| compound | space group | system | method | remark | result |
|---|---|---|---|---|---|
| Ge2Zn2Zr(001) slab | Cmcm, orthorhombic | t_film = 7.6 Å | HISS | - | work function φ 4.72 eV |
| ramsdellite-type O2Ti | - | Ge_O defect (site 2 of 2), substitution level 1/16 | PBEsol | - | total spin moment m_s of the cell 2 μB; maximum site-projected spin moment 0.251 μB |
| AlO6Si2 | C222, orthorhombic | Ge_Al defect, substitution level 1/4 | r²SCAN+SOC | - | density of states N(E) averaged over approximately E_F ± 0.4 eV 0.553 states/eV per atom |
| Cs2F4O2W | C2/m, monoclinic | - | MS0 | doubtful: it includes the strain energy of another functional's geometry | formation enthalpy -2.55 eV atom⁻¹ |
| Al3Ir2RhZr3(10-10) slab | P-62m, hexagonal | t_film = 12.2 Å | PBEsol | - | work function φ 4.06 eV |
| AuIn2 | Fm-3m | V substituting for Au, 1 in 8 | AM05 | - | density of states N(E) averaged over approximately E_F ± 0.4 eV 0.422 states/eV per atom; spin polarization near the Fermi level 4.32 %; total spin moment m_s of the cell 2.731 μB; maximum site-projected spin moment 2.507 μB |
| BPt2Yb | P6222, hexagonal | Vac_Yb (q = 0) defect, 36-atom supercell, referenced to the pure elements | HSE06 | doubtful: it includes the strain energy of another functional's geometry | E_f 3.97 eV |
| CsLiMgS2 | I-4m2 | - | SCAN+rVV10 | - | m_h* (harmonic average over directions) 1.610 m₀ |
| FeSbV | P63/mmc, hexagonal | - | r²SCAN | - | density of states N(E) averaged over approximately E_F ± 0.2 eV 1.210 states/eV per atom; spin polarization near the Fermi level 11.06 %; maximum site-projected spin moment 2.146 μB |
| Cs2SiH6 | Fm-3m | neutral Cs vacancy, 36-atom cell | vdW-DF | - | total spin moment m_s of the cell 0.945 μB; maximum site-projected spin moment 0.042 μB |
| CuIn5 | I4/mcm | Pt substituting for Cu, 1 in 4 | HSE06 | - | density of states N(E) averaged over approximately E_F ± 0.4 eV 0.288 states/eV per atom |
| Ni6CuGe | P-6m2 | Fe substituting for Ni (site 1 of 2), 1 in 18 | SevenNet-l3i5 (machine-learned potential) | - | substitution energy 0.24 eV |
| Li2S3Sn | Cc, monoclinic | - | SevenNet-0 (machine-learned potential) | - | bulk modulus 26 GPa |
| AlGaN4Zn3 | Cc, monoclinic | - | SevenNet-l3i5 (machine-learned potential) | - | Voigt–Reuss–Hill shear modulus 29.11 GPa; Hill Young's modulus E_H 79.06 GPa; ν_H 0.358 |
| La2Sc | - | (110) film, roughly 10 angstroms thick | vdW-DF | - | work function φ 2.11 eV |
| CoCuTi2(110) slab | Fm-3m, cubic | t_film = 8.4 Å | vdW-DF3-opt2 | doubtful: it includes the strain energy of another functional's geometry | E_surf 1.89 J/m2 |